BaHSI (P63mc) by r2SCAN+rVV10, for one domain at 0 K -> abs(d33) 8.9 pC/N